First-principles data

r²SCAN+rVV10 gives a 180° ferroelectric domain wall lying in the (21$\bar{3}$0) plane of wurtzite AlN (an IDB* broken by a kink at every 2.5 cells, which steps forward by shifting these kinks along, with both directions across the polar axis strained by -2%) (remark: not checked against measurements; small changes of the gap are unreliable) a calculated band-gap energy (of a single domain, on the supercell's k-mesh) of 5.26 eV, a calculated band-gap energy (with the walls, on the supercell's k-mesh) of 5.18 eV, a VBM shift relative to a single domain of 0.07 eV and a change in conduction band minimum from the single-domain value of -0.02 eV.